K₂AgSb₃O₉ (space group Pn3̄), silver-on-potassium antisite defect, growth conditions giving the lowest defect formation energy
functional: r²SCAN with HSE06 band edges
formation energy with the Fermi level at midgap: 0.28 eV